{"compound": "Ba₂SrFe₂SnO₉", "space_group": "P-3m1, No. 164", "method": "DFT-PBEsol", "polycrystalline P-wave velocity [km s⁻¹]": 6.426, "shear sound speed (polycrystalline) [km s⁻¹]": 3.687, "Debye temperature from elastic constants [K]": 527.8}
{"compound": "ordered Hf₀.₅Ti₀.₅In₀.₅Al₀.₅", "space_group": "I4/mmm, No. 139", "method": "DFT-HSE06", "polycrystalline P-wave velocity [km s⁻¹]": 5.032, "shear sound speed (polycrystalline) [km s⁻¹]": 2.964, "Debye temperature from elastic constants [K]": 367.5}
{"compound": "YAuAgAl", "space_group": "F-43m", "method": "PET-OMAD-S (machine-learned potential)", "polycrystalline P-wave velocity [km s⁻¹]": 3.402, "shear sound speed (polycrystalline) [km s⁻¹]": 0.923, "Debye temperature from elastic constants [K]": 117.4}
{"compound": "Ir4CuAuZn6", "space_group": "C2/m", "method": "DFT-PBEsol", "remark": "doubtful: it relaxed to a cell whose proportions differ from the given one's by over 8%", "polycrystalline P-wave velocity [km s⁻¹]": 4.567, "shear sound speed (polycrystalline) [km s⁻¹]": 2.297, "Debye temperature from elastic constants [K]": 321.9}
{"compound": "GaAl4P4As", "space_group": "Imm2", "method": "DFT-PBEsol", "polycrystalline P-wave velocity [km s⁻¹]": 6.939, "shear sound speed (polycrystalline) [km s⁻¹]": 3.899, "Debye temperature from elastic constants [K]": 469.1}
{"compound": "Ni₂PtAg₅", "space_group": "Cmmm, No. 65", "method": "DFT-PBEsol", "polycrystalline P-wave velocity [km s⁻¹]": 4.244, "shear sound speed (polycrystalline) [km s⁻¹]": 1.970, "Debye temperature from elastic constants [K]": 268.7}
{"compound": "WPd₁₂", "space_group": "Im-3, No. 204", "method": "EAM (force field)", "polycrystalline P-wave velocity [km s⁻¹]": 4.492, "shear sound speed (polycrystalline) [km s⁻¹]": 1.876, "Debye temperature from elastic constants [K]": 251.3}
{"compound": "ordered Mg₀.₂₅Cd₀.₇₅Se", "space_group": "P-43m, No. 215", "method": "DFT-HSE06", "polycrystalline P-wave velocity [km s⁻¹]": 3.826, "shear sound speed (polycrystalline) [km s⁻¹]": 1.836, "Debye temperature from elastic constants [K]": 201.7}